Computed values

NbPt8 (I4/mmm, no. 139), O_i^{×}, 27-atom cell by DFT-HSE06 → electronic density of states near the Fermi level (within about 0.4 eV) 0.575 states/eV per atom
LaRhGa4SiGe (P4mm, no. 99) by DFT-PBEsol → E_f -0.54 eV atom⁻¹
Pt2PdNi5 (R3m, no. 160) by DFT-PBEsol → cell parameter a 2.632 Å, cell parameter along the c axis 49.54 Å
YPd5Al2 (I4/mmm, no. 139) by DFT-PBEsol → volume 15.4 Å³ per atom
hexagonal GeSb4Te7 by DFT-HSE06 → theoretical largest energy gap near the Fermi level 0.470 eV, theoretical gap between the highest occupied and lowest unoccupied levels 0.470 eV [measured: GeSb4Te7 (amorphous): optical gap = 0.5 eV (film, optical transmission)]
InAuZrTe3 (P-1, no. 2), Zn_In, 1 in 6 by DFT-r2SCAN → energy of substitution 1.00 eV
BaCuCrTe3 (P21/m, no. 11), V_Te^{×} (next to 1 Cr and 3 Cu), 24-atom cell by BEEF-vdW → total spin magnetic moment of the cell 12 Bohr magnetons, max. atomic spin moment m_s 3.291 Bohr magnetons
Ca3YZr2N6 (C2/m, no. 12) by DFT-r2SCAN → shortest interatomic distance 2.262 Å
BaPbHfZrO6 (F-43m, no. 216) by DFT-PBEsol → alloy formation enthalpy from the Fm-3m parent compounds BaPbHf2O6 and BaPbZr2O6 -0.274 meV per atom
In4SbTe3 (I4/mmm), (100) surface, 15.3 Å film by r2SCAN+SOC (remark: doubtful) → electronic density of states near the Fermi level (within about 0.2 eV) 0.374 states/eV per atom
Rh3CoNi12 (P4/mmm, no. 123), Pt_Ni (site 2 of 5), 4.17% Pt by DFT-r2SCAN → cell parameter a 3.614 Å, cell parameter along the c axis 14.09 Å, average bond length at the dopant site (12 nearest neighbors) 2.580 Å, change in cell volume per atom 1.619 %
MnCoFe2Pt4Pd2Ni2 (Pm, no. 6) by MACE-MPA-0 (machine-learned potential) → Voigt–Reuss–Hill shear modulus 73.24 GPa, polycrystalline Young's modulus (Hill) 194.3 GPa, maximum zone-centre vibrational frequency of the computational cell 267.6 cm-1, alloy formation enthalpy from the Pm parent compounds MnCoFe6Pd2Ni2 and MnCoPt6Pd2Ni2 -27.12 meV per atom, polycrystalline Poisson's ratio ν (Hill average) 0.326, longitudinal sound speed in the polycrystalline material 4.627 km s⁻¹
Sc3ZnAl3Ge2(10-10) (P-62m, no. 189), 11.7 Å film by MACE-MPA-0 (machine-learned potential) → E_surf 1.17 J m⁻²
KIBr6 (P-1, no. 2), O_i^{×}, 24-atom cell by DFT-HSE06 → theoretical largest energy gap near the Fermi level 2.775 eV, theoretical gap between the highest occupied and lowest unoccupied levels 2.775 eV
SrHfO3 (R-3c, no. 167), V_Hf^{×}, 30-atom cell, from the pure elements by DFT-PBEsol (remark: doubtful: the cell's symmetry or starting geometry may have kept it from a lower structure) → energy of formation 17.02 eV
Cs2PdHgCl6(1 0 0) (I4/mmm, no. 139), 14.8 Å film by HSE03 → conduction band minimum below the vacuum level 4.39 eV
Ca2Pt4Al3Si (P-4m2), Ga substituting for Al (5-fold site), 1 in 12 by DFT-r2SCAN → energy of substitution 0.30 eV
Ag6Al (R-3, no. 148), V_Ag^{×}, 28-atom cell by DFT-PBEsol → electronic density of states near the Fermi level (within about 0.4 eV) 0.286 states/eV per atom
Nb2Mn3Ge (R-3m, no. 166) by DFT-PBEsol → E_f -0.31 eV atom⁻¹
Zr2Sn3Se10 (C2/m, no. 12) by PET-OMat-S+D3(BJ) (machine-learned potential) (remark: without LO-TO splitting) → highest optical phonon frequency at Γ 248 cm-1
Fe (Fm-3m, no. 225) by DFT-PBEsol → spin polarization around the Fermi energy -5.56 %
In2GaPSb2 (I-4m2, no. 119) by DFT-PBEsol → Voigt–Reuss–Hill shear modulus 26.20 GPa, polycrystalline Young's modulus (Hill) 67.30 GPa, stiffness matrix element C11 91.36 GPa, stiffness matrix element C12 24.98 GPa, stiffness matrix element C13 39.84 GPa, stiffness matrix element C33 76.07 GPa
Au4Cu2Zn3 (C2/m, no. 12) by DFT-HSE06 → electronic density of states near the Fermi level (within about 0.4 eV) 0.230 states/eV per atom
La2Pt3NiIn2(11-20) (P3m1, no. 156), 9.1 Å film by HISS (remark: doubtful: it includes the strain energy of another functional's geometry) → E_surf 1.23 J m⁻²
Ag2HgSnS3Te (Cm) by SOGGA11-X → volume 27.7 Å³ per atom
Ti2Ni2Cu2InAl (P-4m2, no. 115), W_Ti (14-fold site), 1 in 8 by DFT-PBEsol → electronic density of states near the Fermi level (within about 0.4 eV) 0.440 states/eV per atom
Fe2CuAl3 (P4/mmm, no. 123) by MACE-MPA-0 (machine-learned potential) → bulk modulus B 147 GPa
Y2RhPd (P4/mmm, no. 123), V_Pd^{×}, 32-atom cell by DFT-HSE06 → electronic density of states near the Fermi level (within about 0.4 eV) 0.483 states/eV per atom
CdZn3Se2Te2(11-20) (R3m, no. 160), 6.3 Å film by r2SCAN+D4 → conduction band minimum below the vacuum level 3.53 eV
ZrSSe (P3m1, no. 156), N_Se (site 5 of 5), 1 in 15 by r2SCAN+D3(BJ) → cell parameter a 3.705 Å, cell parameter along the c axis 30.11 Å, average bond length at the dopant site (3 nearest neighbors) 2.047 Å, change in cell volume per atom -1.036 %
RhZnSb (F-43m), Si substituting for Sb, 1 in 8 by r2SCAN+rVV10+SOC → energy of substitution 0.18 eV
TiTe (P-6m2, no. 187) by DFT-r2SCAN → cell parameter a 3.675 Å, cell parameter along the c axis 3.633 Å, mass per unit volume 6.857 g/cm3, mean nearest-neighbour distance 2.793 Å, mean separation ⟨d⟩ between titanium and its 6 closest neighbors 2.793 Å